Calculated properties

At the DFT (PBEsol) level, cubic lithium zinc phosphide (F$\bar{4}$3m) (remark: doubtful) shows a mean lattice thermal conductivity at 300 K with a single isotope of each element of 10.39 W/(m K).